crystal  symmetry  theory  result
BaLuHO2  P3221, trigonal  r²SCAN with spin–orbit coupling  r2SCAN gap with the coupling 4.26 eV
Ra3Fe2O8  R-3m, rhombohedral  r²SCAN+U  hole mass (in the ab plane) 7.7 m_e; hole mass (along c) 0.67 m_e